Within HSE06, AuGa4AlSb6 (space group P3m1, no. 156) (remark: doubtful: it includes the strain energy of another functional's geometry) is found to have a formation energy of -0.16 eV/atom. Within HSE03+SOC, Hf4C3N (space group Cmmm, no. 65) is found to have a computed band gap of 0.00 eV. ZnAsS3 (space group C2/m, no. 12) (+0.5% biaxial strain in the (001) plane) was studied in HSE06+D3, where its computed Eg^dir equals 2.908 eV, its strain energy per atom equals 0.328 meV/atom and its mean biaxial stress (tension positive) equals 0.702 GPa. HfZrTi2S8 (space group P3m1) was studied in rVV10, where its computed band gap equals 0.23 eV. Within r2SCAN, TiNiPd2 (space group P4/mmm) is found to have a computed band gap of 0.00 eV. Within rev-vdW-DF2, Ti3Nb3Au2 (space group R32, no. 155) (remark: doubtful: it includes the strain energy of another functional's geometry) is found to have a formation energy of -0.32 eV/atom. Within r2SCAN, TiVC2 (space group P63/mmc) is found to have a near-Fermi-level density of states (DOS, window half-width ≈ 0.2 eV) of 0.647 states/eV per atom. Li2InGaSe4 (space group I-4, no. 82) (on the lattice of Li2InGaS4) was studied in r2SCAN (remark: without LO-TO splitting), where its highest phonon wavenumber at q = 0 (without LO–TO splitting) equals 480 cm-1.